[a constant relaxation time in r2SCAN with spin-orbit coupling] intermetallic NbPtAl in F-43m, temperature: 300: thermopower of the undoped material at 300 K = -64 uV/K